Compound, Symmetry, Case, Theory, Remark, Result
CdI2-type magnesium diiodide, -, hole carriers, HSE06 + spin-orbit coupling, -, Seebeck coefficient at 600 K (doping 1e+18 per cm³) 670 μV/K; Seebeck coefficient at 600 K (doping 1e+19 per cm³) 472 μV/K; Seebeck coefficient at 600 K (doping 1e+20 per cm³) 278 μV/K; Seebeck coefficient at 600 K (doping 1e+21 per cm³) 109 μV/K
CaPdF4, I4/mcm, hole carriers, r2SCAN + spin-orbit coupling, "The undoped crystal's own electrons and holes change the coefficient by 10 μV/K or more up to 10¹⁹ per cm³ at 900 K, and the second set's often at heavier doping and lower temperature too. Those values, of which some even have their sign reversed, hang on the gap, and on giving electrons and holes the same relaxation time. r2SCAN usually makes a gap too narrow. HSE06 gives these bands a gap of 3.42 eV; The holes are so heavy that they may hop rather than move in bands, which the calculation assumes", Seebeck coefficient at 600 K (doping 1e+18 per cm³) 851 μV/K; Seebeck coefficient at 600 K (doping 1e+19 per cm³) 653 μV/K; Seebeck coefficient at 600 K (doping 1e+20 per cm³) 454 μV/K; Seebeck coefficient at 600 K (doping 1e+21 per cm³) 254 μV/K
LiSrAlF6, P-31c, electrons, r2SCAN + spin-orbit coupling, -, Seebeck coefficient at 600 K (doping 1e+18 per cm³) -512 μV/K; Seebeck coefficient at 600 K (doping 1e+19 per cm³) -316 μV/K; Seebeck coefficient at 600 K (doping 1e+20 per cm³) -141 μV/K
Nb2PdS6, C2/m, conduction-band electrons, HSE06 + spin-orbit coupling, -, Seebeck coefficient at 600 K (doping 1e+18 per cm³) -4 μV/K; Seebeck coefficient at 600 K (doping 1e+19 per cm³) -13 μV/K; Seebeck coefficient at 600 K (doping 1e+20 per cm³) -81 μV/K; Seebeck coefficient at 600 K (doping 1e+21 per cm³) -60 μV/K
SrYAgS3, C2/m, hole carriers, HSE06 + spin-orbit coupling, -, Seebeck coefficient at 600 K (doping 1e+18 per cm³) 575 μV/K; Seebeck coefficient at 600 K (doping 1e+19 per cm³) 377 μV/K; Seebeck coefficient at 600 K (doping 1e+20 per cm³) 181 μV/K; Seebeck coefficient at 600 K (doping 1e+21 per cm³) 24 μV/K
TiGeO4, Cmmm, hole carriers, r2SCAN + spin-orbit coupling, -, Seebeck coefficient at 600 K (doping 1e+18 per cm³) 654 μV/K; Seebeck coefficient at 600 K (doping 1e+19 per cm³) 456 μV/K; Seebeck coefficient at 600 K (doping 1e+20 per cm³) 263 μV/K; Seebeck coefficient at 600 K (doping 1e+21 per cm³) 100 μV/K
silver indium disulfide, R-3m, conduction-band electrons, r2SCAN + spin-orbit coupling, "The undoped crystal's own electrons and holes change the coefficient by 10 μV/K or more up to 10¹⁹ per cm³ at 600 K and up to 10²⁰ at 900 K, and the second set's often at heavier doping and lower temperature too. Those values hang on the gap, and on giving electrons and holes the same relaxation time. r2SCAN usually makes a gap too narrow. HSE06 gives these bands a gap of 0.90 eV", Seebeck coefficient at 600 K (doping 1e+18 per cm³) -62 μV/K; Seebeck coefficient at 600 K (doping 1e+19 per cm³) -259 μV/K; Seebeck coefficient at 600 K (doping 1e+20 per cm³) -169 μV/K; Seebeck coefficient at 600 K (doping 1e+21 per cm³) -42 μV/K
silver aluminium oxide, P63/mmc, hole carriers, HSE06 + spin-orbit coupling, -, Seebeck coefficient at 600 K (doping 1e+18 per cm³) 861 μV/K; Seebeck coefficient at 600 K (doping 1e+19 per cm³) 663 μV/K; Seebeck coefficient at 600 K (doping 1e+20 per cm³) 464 μV/K; Seebeck coefficient at 600 K (doping 1e+21 per cm³) 264 μV/K
BaPt, P63/mmc, conduction-band electrons, r2SCAN + spin-orbit coupling, "The undoped crystal's own electrons and holes change the coefficient by 10 μV/K or more up to 10²¹ per cm³ at 300 K, up to 10²¹ at 600 K and up to 10²¹ at 900 K, and the second set's often at heavier doping and lower temperature too. Those values hang on the overlap, and on giving electrons and holes the same relaxation time. HSE06 gives these bands no gap", Seebeck coefficient at 600 K (doping 1e+18 per cm³) -15 μV/K; Seebeck coefficient at 600 K (doping 1e+19 per cm³) -16 μV/K; Seebeck coefficient at 600 K (doping 1e+20 per cm³) -19 μV/K; Seebeck coefficient at 600 K (doping 1e+21 per cm³) -41 μV/K
orthorhombic inverse perovskite Ca3SiO, Pnma, conduction-band electrons, r2SCAN + spin-orbit coupling, "The undoped crystal's own electrons and holes change the coefficient by 10 μV/K or more up to 10¹⁸ per cm³ at 600 K and up to 10¹⁹ at 900 K, and the second set's often at heavier doping and lower temperature too. Those values, of which some even have their sign reversed, hang on the gap, and on giving electrons and holes the same relaxation time. r2SCAN usually makes a gap too narrow. HSE06 gives these bands a gap of 0.62 eV", Seebeck coefficient at 600 K (doping 1e+18 per cm³) -184 μV/K; Seebeck coefficient at 600 K (doping 1e+19 per cm³) -258 μV/K; Seebeck coefficient at 600 K (doping 1e+20 per cm³) -112 μV/K
B2 rhodium aluminide, Pm-3m, hole carriers, r2SCAN + spin-orbit coupling, "The undoped crystal's own electrons and holes change the coefficient by 10 μV/K or more up to 10²¹ per cm³ at 300 K, up to 10²¹ at 600 K and up to 10²¹ at 900 K, and the second set's often at heavier doping and lower temperature too. Those values, of which some even have their sign reversed, hang on the overlap, and on giving electrons and holes the same relaxation time. HSE06 gives these bands no gap", Seebeck coefficient at 600 K (doping 1e+18 per cm³) -8 μV/K; Seebeck coefficient at 600 K (doping 1e+19 per cm³) -8 μV/K; Seebeck coefficient at 600 K (doping 1e+20 per cm³) -8 μV/K; Seebeck coefficient at 600 K (doping 1e+21 per cm³) -6 μV/K
K5CuSb2, R-3m, hole carriers, HSE06 + spin-orbit coupling, -, Seebeck coefficient at 600 K (doping 1e+18 per cm³) 644 μV/K; Seebeck coefficient at 600 K (doping 1e+19 per cm³) 448 μV/K; Seebeck coefficient at 600 K (doping 1e+20 per cm³) 262 μV/K; Seebeck coefficient at 600 K (doping 1e+21 per cm³) 127 μV/K
Rb2NaRhF6, Fm-3m, conduction-band electrons, r2SCAN + spin-orbit coupling, -, Seebeck coefficient at 600 K (doping 1e+18 per cm³) -765 μV/K; Seebeck coefficient at 600 K (doping 1e+19 per cm³) -567 μV/K; Seebeck coefficient at 600 K (doping 1e+20 per cm³) -369 μV/K; Seebeck coefficient at 600 K (doping 1e+21 per cm³) -175 μV/K
PKU-5 (Al4B6O15), -, holes, HSE06 + spin-orbit coupling, -, Seebeck coefficient at 600 K (doping 1e+18 per cm³) 774 μV/K; Seebeck coefficient at 600 K (doping 1e+19 per cm³) 576 μV/K; Seebeck coefficient at 600 K (doping 1e+20 per cm³) 377 μV/K; Seebeck coefficient at 600 K (doping 1e+21 per cm³) 175 μV/K
La2BiInO7, Imma, conduction-band electrons, HSE06 + spin-orbit coupling, -, Seebeck coefficient at 600 K (doping 1e+18 per cm³) -476 μV/K; Seebeck coefficient at 600 K (doping 1e+19 per cm³) -281 μV/K; Seebeck coefficient at 600 K (doping 1e+20 per cm³) -114 μV/K
AuAsTe, Pca21, electrons, HSE06 + spin-orbit coupling, -, Seebeck coefficient at 600 K (doping 1e+18 per cm³) -515 μV/K; Seebeck coefficient at 600 K (doping 1e+19 per cm³) -323 μV/K; Seebeck coefficient at 600 K (doping 1e+20 per cm³) -155 μV/K; Seebeck coefficient at 600 K (doping 1e+21 per cm³) -79 μV/K
MgZnSi2As4, I-4, conduction-band electrons, r2SCAN + spin-orbit coupling, -, Seebeck coefficient at 600 K (doping 1e+18 per cm³) -556 μV/K; Seebeck coefficient at 600 K (doping 1e+19 per cm³) -364 μV/K; Seebeck coefficient at 600 K (doping 1e+20 per cm³) -199 μV/K; Seebeck coefficient at 600 K (doping 1e+21 per cm³) -79 μV/K
HfNb(PO4)3, R3c, holes, r2SCAN + spin-orbit coupling, "The holes are so heavy that they may hop rather than move in bands, which the calculation assumes", Seebeck coefficient at 600 K (doping 1e+18 per cm³) 804 μV/K; Seebeck coefficient at 600 K (doping 1e+19 per cm³) 606 μV/K; Seebeck coefficient at 600 K (doping 1e+20 per cm³) 407 μV/K; Seebeck coefficient at 600 K (doping 1e+21 per cm³) 208 μV/K
alpha-BeH2, Ibam, holes, HSE06 + spin-orbit coupling, -, Seebeck coefficient at 600 K (doping 1e+18 per cm³) 751 μV/K; Seebeck coefficient at 600 K (doping 1e+19 per cm³) 553 μV/K; Seebeck coefficient at 600 K (doping 1e+20 per cm³) 356 μV/K; Seebeck coefficient at 600 K (doping 1e+21 per cm³) 169 μV/K
Ba2PN3, P-1, conduction-band electrons, HSE06 + spin-orbit coupling, -, Seebeck coefficient at 600 K (doping 1e+18 per cm³) -634 μV/K; Seebeck coefficient at 600 K (doping 1e+19 per cm³) -436 μV/K; Seebeck coefficient at 600 K (doping 1e+20 per cm³) -246 μV/K; Seebeck coefficient at 600 K (doping 1e+21 per cm³) -95 μV/K
BaZrN2, P4/nmm, electrons, HSE06 + spin-orbit coupling, -, Seebeck coefficient at 600 K (doping 1e+18 per cm³) -518 μV/K; Seebeck coefficient at 600 K (doping 1e+19 per cm³) -320 μV/K; Seebeck coefficient at 600 K (doping 1e+20 per cm³) -126 μV/K
zinc borate phosphate, Cm, hole carriers, HSE06 + spin-orbit coupling, -, Seebeck coefficient at 600 K (doping 1e+18 per cm³) 751 μV/K; Seebeck coefficient at 600 K (doping 1e+19 per cm³) 552 μV/K; Seebeck coefficient at 600 K (doping 1e+20 per cm³) 354 μV/K; Seebeck coefficient at 600 K (doping 1e+21 per cm³) 160 μV/K
Zn2SeS, R3m, holes, HSE06 + spin-orbit coupling, -, Seebeck coefficient at 600 K (doping 1e+18 per cm³) 559 μV/K; Seebeck coefficient at 600 K (doping 1e+19 per cm³) 364 μV/K; Seebeck coefficient at 600 K (doping 1e+20 per cm³) 195 μV/K; Seebeck coefficient at 600 K (doping 1e+21 per cm³) 83 μV/K
antimony orthophosphate, P21/m, conduction-band electrons, r2SCAN + spin-orbit coupling, -, Seebeck coefficient at 600 K (doping 1e+18 per cm³) -765 μV/K; Seebeck coefficient at 600 K (doping 1e+19 per cm³) -567 μV/K; Seebeck coefficient at 600 K (doping 1e+20 per cm³) -370 μV/K; Seebeck coefficient at 600 K (doping 1e+21 per cm³) -184 μV/K